trigonal MoReS$_3$Se [P3m1], (0001)-plane biaxial strain: +3%, cell clamped out of plane
functional: optB88-vdW
calculated band gap: 0.00 eV